{"formula": "α-Al2O3 (0001) (hydroxylated, bridging OH: 15.3 nm⁻²)", "case": "Nb atom (bonded to 5 O, and to O of the surface) of intact adsorbed Nb(OEt)5, coverage 0.73 per nm²", "xc": "HSE06 ΔSCF on r2SCAN+rVV10 geometries", "remark": "its lab check passed, but had no case like this; its calibration, in a metal, may not carry over; less sure, as electrons probably drifted into a level that the hole pulls down; less sure for a transition metal in a compound", "EB(Nb 3d5/2) (adsorbate-free surface E_vac = 0, calibrated to one experimental line) [eV]": 211.63}